Calculated properties

Zr3NbO8 [P-43m, No. 215] by MACE-MPA-0 (machine-learned potential) -> bulk modulus B0 209 GPa